Calculated properties

The etch step (*Ge)3Ge(NH2) + HCl(g) → (*Ge)2GeCl(NH2) + *GeH (HCl breaking the Ge-Ge back bond) on mono-H-terminated Ge(111), one H per top-layer Ge (1.25 nm² cell) was studied in HSE06-D3(BJ)//r2SCAN+rVV10 (remark: r2SCAN+rVV10 missed its lab check on barriers; a higher saddle may lie on the way), where its Ea from the adsorbed state equals 2.12 eV, its energy of the transition state relative to the isolated reactants equals 1.39 eV and its activation barrier in the reverse direction equals 1.06 eV.
Within r2SCAN+rVV10, the reaction Si-O + HF → Si-F + H-O of one molecule with one Si-O bond in non-crystalline Na2Si2O5 (at one 1.61 Å bond picked as typical, with the attacked Si bonded to 4 O, and the leaving O to 2 Si at an angle of 162° to the bond) (remark: not checked against measurements; a learned potential made the glass; other bonds change too; the search is unsure in glasses with a metal) is found to have a relative energy ΔE of the reactant complex (free gas + empty glass = 0) of -0.19 eV.
A Ga atom (bonded to 4 O; 3.81 Å from the defect) at an O vacancy with one H 2.9 Å away (charge -1; as H on metal; the missing O was bonded to 1 In, 1 Ga and 2 Zn; the metals nearest to the vacant site are Ga at 1.7 Å, In at 1.9 Å, Zn at 2.2 Å, Zn at 2.3 Å and In at 3.6 Å) in amorphous In-Ga-Zn oxide (In:Ga:Zn = 3:2:1) was studied in r2SCAN (remark: such values missed their lab check; a learned potential made the glass; it may ionize in a larger cell; metals trap two of the electrons, and in HSE06 such forms are almost never as stable as charge +1; the sign means little, as η is near 1), where its NQCC C_Q for Ga-71 equals 11.5 MHz and its electric-field-gradient (EFG) asymmetry η equals 1.
The etch step (*O)3Si(OH) + H2O(g) + H2O(g) → (*O)2Si(OH)2 + *OH + H2O(g) (H2O breaking the Si-O back bond, with a second H2O as the proton's relay) on α-cristobalite SiO2(101) with 4.9 NH2 per nm² (1.63 nm² cell) was studied in HSE06-D3(BJ)//r2SCAN+rVV10 (remark: the surface is metastable, as it has a lower form), where its vacuum-aligned lowest unoccupied level of the product slab, free of gaseous products equals -0.67 eV.
the reaction acac* + CH3OH* → Hacac* + CH3O* on Ir(100) (Hacac: acetylacetone (enol), acac: acetylacetonate) was studied in r2SCAN+rVV10//rev-vdW-DF2 (remark: not checked against measurements), where its ΔrE for separately adsorbed species equals -0.42 eV.
A Mg-on-Si substitution in 4H-silicon carbide (No. 186) (4H polytype, charge 0, C3v symmetry, local vibrational mode: the 2nd highest of 3, mostly of atoms other than the defect's Mg, 2-fold degenerate, in a phonon gap) was studied in RPBE at r2SCAN's lattice (remark: its lab check passed, but had no case like this), where its harmonic vibrational frequency (96-site supercell, single k-point) equals 651 1/cm.
Within r2SCAN, an O atom (bonded to 2 In and 2 Zn at 1.88 to 2.43 Å) in a-InGaZnO4 obtained at a quenching rate of 3 K ps⁻¹ (defect-free, quenched sample 6) (remark: such values missed their lab check; a learned potential made the glass) is found to have an electric quadrupole coupling constant C_Q of the O-17 nucleus of 4.19 MHz and an electric-field-gradient (EFG) asymmetry η of 0.31.
the reaction Zr(CH3O)(MeCp)2(CH3)* → Zr(cyclo[C(CH2)CHCHCHCH])(CH3O)(MeCp)(CH3)* + H* on Al-terminated D023-ZrAl3(110) was studied in r2SCAN+rVV10//rev-vdW-DF2 (remark: this method puts whole depositions too far uphill), where its ΔrE for separately adsorbed species equals -0.02 eV.
the reaction Si2H6* → 2 SiH3* on Si-terminated tetragonal MoSi2(112) precovered with 4.0 N(CH3)2 per nm² (1.24 nm² cell) was studied in harmonic transition-state theory on r2SCAN+rVV10//rev-vdW-DF2 (remark: the same calculation in rev-vdW-DF2 missed its lab check on clean surfaces' barriers; the barrier may be too high, as the path starts above the reactants' lowest state), where its decadic logarithm of the forward rate coefficient in s⁻¹ at 200 °C equals -3.1, its decadic logarithm of the forward rate coefficient in s⁻¹ at 300 °C equals -0.7, its decadic logarithm of the forward rate coefficient in s⁻¹ at 400 °C equals 1.0 and its log10 of the reactive sticking coefficient at 300 °C, neglecting site blocking by the layer equals -13.2.
Within rev-vdW-DF2, C2H5 adsorbed on Ru(0001) precovered with 1.9 (EtCp) per nm² (1.59 nm² cell) (remark: this method missed its lab check on clean surfaces; the clean surface's cell may differ in width) is found to have a change in adsorption energy relative to the clean surface (positive = weaker binding) of 0.36 eV.
Within PBEsol, a complex of a Nb-on-W substitution and an O-on-Se substitution in 2H-tungsten diselenide (2H polytype, at the measured lattice, charge -1, Cs symmetry) is found to have an average O–W bond length over 2 bonds to the defect O of 2.052 Å.
Within r2SCAN + one-dimensional multiphonon theory with HSE06 coupling, a S-on-O substitution in ordered Hf0.5Zr0.5O2 (No. 7) (on the O site with 1 Hf + 2 Zr neighbours at a mean 2.11 Å, net spin 0 μB at charge 0 and 1 μB at charge -1, in a metastable form at charge 0) (remark: from an extrapolated curve; such values missed their lab check badly, and real capture can be far faster) is found to have a direct multiphonon electron capture cross-section at 300 K, charge state 0 of 6.3e-16 cm².
A complex of a Mg-on-Al substitution and the H interstitial in 2H-aluminum nitride (net spin 1 μB at charge +1 and 0 μB at charge 0) was studied in r2SCAN (remark: one charge would lose its carrier to a band; from an extrapolated curve; such barriers missed their lab check, and real ones can be far lower), where its nonradiative hole capture barrier in the Marcus approximation, charge state 0 before capture equals 0.21 eV.
Within ωB97M-V/C-PCM//B3LYP-D4, oxidation of the Si-C bond of Si(OH)2F-CH3 (model cluster, low-k organosilicate) by aqueous HO2⁻ (3 further explicit waters, etchant at 1 mol/L, multistep oxidation) (remark: this method missed its lab check; probably too high, as this functional overestimates saddles with a long O-O bond) is found to have a ΔG of TS2 relative to the separated reactants (C–O formation, Si–C and O–O cleavage, H transfer, 25 °C) of 109.1 kJ/mol.
tantalum substituted for aluminum at the coincidence interface of NiAl(110) and oxygen-terminated alpha-quartz SiO2(0001) (one solute atom per 1.74 nm², matched at 15:8 surface cells, rotated by 30°, SiO2 strained by 2.9% and 0.8%) was studied in RPBE (remark: not checked against measurements; an idealized interface, with no sites tried inside the SiO2; the partner has distorted), where its impurity segregation energy at the most favourable site with respect to a substitutional lattice site in bulk NiAl (negative = exothermic) equals -0.82 eV.
One H atom captured by the N monovacancy in Ta4N5 (No. 87) (the lowest of the inequivalent N sites, H next to 5 Ta, including the vacancy's formation, H taken from H2 gas, removed N referred to the pure element) was studied in RPBE on rescaled r2SCAN geometries (remark: not checked against measurements), where its E_sol (no ZPE) equals 2.18 eV and its solution energy including r2SCAN zero-point energy equals 2.21 eV.